DFT results

HSE06-D3(BJ)//r2SCAN+rVV10 with a ωB97M-V cluster correction run on α-cristobalite SiO2(101) with 4.9 single silanols per nm², etch step (*NH)(*O)2SiF + HF(g) → (*NH)(*O)SiF2 + *OH (HF breaking the Si-O back bond; NH in place of one of the site's O neighbours), 1.63 nm² cell (remark: r2SCAN+rVV10 missed its lab check on barriers) finished: activation barrier (from the adsorbed state) = 1.57 eV, transition-state energy (relative to the separated reactants) = 0.94 eV, reverse barrier = 0.54 eV
r2SCAN run on InGaZnO4 (amorphous, quench rate = 3 K/ps), Zn atom (bonded to 4 O at 1.93 to 2.13 Å) (the lower in coupling of 2 such), quenched sample no. 2, free of defects (remark: such values missed their lab check; a learned potential made the glass) finished: quadrupole coupling C_Q of ⁶⁷Zn = 22.1 MHz, field-gradient asymmetry η = 0.51
RPBE ΔSCF on r2SCAN+rVV10 geometries run on bare Cu(111), surface Cu atom (bonded to 9 Cu, and to F of the adsorbate; 0.1 Å above the adsorbate-free surface's top heavy atom; one of 2 alike) beside intact adsorbed HfF4, coverage 1.14 per nm² (remark: its lab check passed, but had no case like this) finished: core-level Cu 2p3/2 binding energy (from the Fermi level, calibrated to one measured line) = 932.38 eV, core-level Cu 2p3/2 binding-energy shift (relative to the substrate's own line) = -0.43 eV
CCSD(T)//ωB97X-D3(BJ) run on gas-phase electron-impact dissociative ionization e + ZrCl2(OH)2 → ZrCl(OH)2⁺ + Cl + 2e (remark: not checked against measurements) finished: thermochemical threshold energy at 0 K = 11.96 eV
r2SCAN run on monoclinic HfO2 (P21/c), Ca migration by the interstitial mechanism, path: the lowest for long-range travel within one plane, charge +2 (remark: a rival form or path lies close; not checked against measurements) finished: migration barrier at a hydrostatic volume change of -1.5% = 2.484 eV, migration barrier at a hydrostatic volume change of +1.5% = 2.159 eV, migration barrier at +2% biaxial strain in the (001) plane = 2.188 eV, migration barrier at -1% strain under uniaxial stress along [100] = 2.406 eV, migration barrier at +1% strain under uniaxial stress along [100] = 2.264 eV
binary-encounter-Bethe (BEB) theory on Hartree-Fock orbitals with an ωB97M-V threshold run on gaseous OCH3, name: methoxy radical (remark: not checked against measurements) finished: total electron-impact ionization cross section at 12 eV = 0.0482 Å², total electron-impact ionization cross section at 15 eV = 0.240 Å², total electron-impact ionization cross section at 20 eV = 0.917 Å², total electron-impact ionization cross section at 30 eV = 2.27 Å², total electron-impact ionization cross section at 50 eV = 3.61 Å², total electron-impact ionization cross section at 70 eV = 4.04 Å²
ωB97X-D3(BJ) run on gaseous Sr(OH)2⁺, doublet, cation of: dihydroxostrontium finished: Hirshfeld charge on the Sr atom = 1.28 e, Hirshfeld charge on each hydroxo ligand = -0.14 e, Hirshfeld spin population on the Sr atom = -0.01, Hirshfeld spin population on each hydroxo ligand = 0.51
r2SCAN ΔSCF on r2SCAN+rVV10 geometries run on fluorinated anatase TiO2(101), with 5.2 terminal F and 5.2 bridging F per nm², surface O atom (bonded to 3 Ti; 3.4 Å below the surface's top heavy atom; one of 6 alike) (remark: its lab check passed, but had no case like this) finished: core-level O 1s binding energy (from the vacuum level, calibrated to one measured line) = 537.31 eV, core-level O 1s binding-energy shift (relative to the substrate's own line) = -0.03 eV, initial-state part of the O 1s shift (relative to the substrate's own line) = -0.13 eV, final-state (screening) part of the O 1s shift (relative to the substrate's own line) = 0.10 eV
r2SCAN run on monoclinic zirconium oxide, C interstitial, charge +4, C1 symmetry, atom: the defect's C, with 3 O and 3 Zr as neighbours (remark: the structure may be metastable in r2SCAN) finished: single-atom (Einstein) wavenumber (stiffest axis, with all other atoms held) = 1319 cm-1, single-atom (Einstein) wavenumber (middle axis, with all other atoms held) = 1225 cm-1, single-atom (Einstein) wavenumber (softest axis, with all other atoms held) = 751 cm-1
RPBE//rev-vdW-DF2 run on adsorbed SiHCl2 on Ru(0001) (remark: the same calculation in rev-vdW-DF2 missed its lab check) finished: formation energy (against HCl(g), SiH4(g) and H2(g)) = -2.92 eV
ωB97M-V//ωB97X-D3(BJ) run on gas-phase dissociation SnCpMe3 → SnCpMe2 + CH3 (remark: not checked against measurements) finished: bond dissociation energy at 0 K = 2.93 eV
PBE0-D3(BJ) run on gas-phase reaction WOF4(NHMe2) → WOF4 + HNMe2 (remark: this method missed its lab check) finished: bond dissociation enthalpy at 298 K = 111.7 kJ/mol, reaction entropy at 298 K and 1 bar = 167 J/(mol K)
B2GP-PLYP-D3(BJ)//ωB97X-D3(BJ) run on electron-induced dipolar dissociation of gaseous CCl2Br into Cl⁻ and CClBr⁺ (remark: not checked against measurements) finished: thermochemical threshold energy at 0 K = 8.25 eV
r2SCAN+rVV10 run on clean Pt(111) surface, reaction Hf(NMe2)4 → Hf(NMe2)3* + NMe2* (Hf(NMe2)4 = tetrakis(dimethylamido)hafnium) at a full inhibitor layer of butanethiol (bound by BuSH → C4H9S* + ½ H2; 5.4 per nm²), less one molecule per cell,, 1.67 nm² supercell (remark: not checked against measurements; a surface atom is drawn up, over an unknown barrier; the inhibitors move aside, over an unknown barrier) finished: reaction energy (from the separated reactants to the adsorbed products) = 1.32 eV
scalar-relativistic r2SCAN run on neutral Li atom interacting with a neutral Mn atom in vacuum, lowest state found, E(AB) − E(A) − E(B) (remark: not checked against measurements) finished: interaction energy (0.07 Å apart) = 9427.5 eV, interaction energy (0.1 Å apart) = 5561.5 eV, interaction energy (0.125 Å apart) = 3913.2 eV, interaction energy (0.15 Å apart) = 2892.6 eV, interaction energy (0.2 Å apart) = 1714.6 eV, interaction energy (0.25 Å apart) = 1076.7 eV
RPBE//r2SCAN+rVV10 run on bare TiN(100) following fluorine adsorption, 11.2 × 10¹⁴ cm⁻² F added, reaction 1/2 F2(g) → F(surface), 0.71 nm² surface cell (remark: not checked against measurements; the slab may be too thin) finished: mean reaction energy (from zero up to this coverage) = -3.74 eV, mean reaction energy (from 8.4 per nm² up to this coverage) = -3.48 eV
HSE06 ΔSCF run on SiO2/Si(111) interface, Si atom (bonded to 1 H at 1.61 Å and 3 Si at 2.35 to 2.37 Å; bonded to the added H; 1.5 Å into the Si from the interface) at interstitial H (charge +1; 0.7 Å into the Si from the interface) in a stack (remark: atoms' shifts narrowly missed their lab check; one small model of the interface; the frozen core made Si's shifts 12% too large in test molecules) finished: core-level Si 2p binding-energy shift (relative to the same atom without the defect) = 1.18 eV
RPBE//rev-vdW-DF2 run on TiHBr3(ads) → TiBr3(ads) + H(ads) on Al-terminated γ-TiAl(110) (remark: may include the slab's own magnetism) finished: activation barrier from the adsorbed reactant = 0.40 eV
HSE06-D3(BJ)//r2SCAN+rVV10 run on amorphous Si3N4 with 4.3 NH2 and 4.3 NH per nm², full inhibitor layer of HCOOH (bound by HCOOH + NH2* → CHO2* + NH3), 1.16 nm² cell, 4.3 molecules per nm² (remark: r2SCAN+rVV10 missed its lab check on layers' densities and losses; one patch of a glass that a learned potential made; the slab has a lower form) finished: mean reaction energy per molecule = -0.42 eV, reaction energy of putting back the most weakly held molecule = -0.32 eV
ωB97X-D3(BJ) run on gas-phase reaction of Ni(CO)3 with NH3 giving the oxidative-addition product NiH(NH2)(CO)3 (remark: a species has a lower, rearranged form) finished: N-H distance (broken bond, in the product) = 3.41 Å, N-H Mayer bond order (broken bond, in the product) = 0.09, Ni-N distance (new bond in the product) = 1.94 Å, Ni-N Mayer bond order (new bond in the product) = 0.84, Ni-H distance (new bond in the product) = 1.47 Å, Ni-H Mayer bond order (new bond in the product) = 0.73
ωB97M-V/C-PCM//B3LYP-D4 with no outer waters and a literature proton hydration energy run on the aqueous half-reaction [MoOCl2(OH)2(H2O)]⁻ + e⁻ ⇌ [MoCl2(OH)4]²⁻ (remark: the same calculation in ωB97M-V/SMD missed its lab check) finished: standard reduction potential vs SHE = -0.82 V
r2SCAN run on C (carbon) (Fd-3m), 1/2[1-10](111) slip, shuffle-set slip, 2×10²⁰ valence-band holes per cubic centimeter (remark: not checked against measurements) finished: unstable stacking fault energy (relaxed only along the normal) = 9080 mJ/m², fraction of the slip at the energy's maximum (relaxed only along the normal) = 0.5, greatest restoring stress (relaxed only along the normal) = 134.12 GPa
harmonic transition-state theory on RPBE//rev-vdW-DF2 run on the reaction Al(C2H5)(EtCp)* → Al(EtCp)* + C2H5* on Al/Ni-terminated NiAl(110) finished: log10 of the forward rate constant in s⁻¹ (200 °C) = 9.2, log10 of the forward rate constant in s⁻¹ (300 °C) = 9.7, log10 of the forward rate constant in s⁻¹ (400 °C) = 10.0, log10 of the backward rate constant in s⁻¹ (300 °C, per site at unit coverages) = 6.4
optB88-vdW//r2SCAN+rVV10 run on wurtzite CoO(0001) with 5.7 bridging OH per nm² (a model of cobalt's native oxide), reaction MoCl5 → MoCl4* + Cl* at a full inhibitor layer of acetylacetone (enol) (bound by Hacac + OH* → C5H7O2* + H2O; 2.8 per nm²), less one molecule per cell,, 1.40 nm² cell (remark: not checked against measurements; this method nearly closes the oxide's gap) finished: transition-state energy (relative to the separated reactants) = -3.39 eV, shift of the transition-state energy by the inhibitor (inhibited less uninhibited surface, each at its best site) = 0.57 eV